DFT-LDA gives a (112̄0) slab of PdZn (space group R3̄m) (7.1 Å slab) a surface energy of 1.69 J/m^2.
r²SCAN predicts that a (110) slab of ordered RuGe₀.₅Si₀.₅ (space group P4/mmm) (6.3 Å slab) (remark: doubtful: it includes the strain energy of another functional's geometry) has a surface energy of 1.51 J/m^2.
GGA-PBEsol predicts that a (112̄0) slab of 15R-zinc(II) sulfide (space group R3m) (7.6 Å slab) has a surface energy of 0.50 J/m^2.
GGA-PBE gives a (110) slab of PtInGa (space group F4̄3m) (6.6 Å slab) a surface energy of 0.81 J/m^2.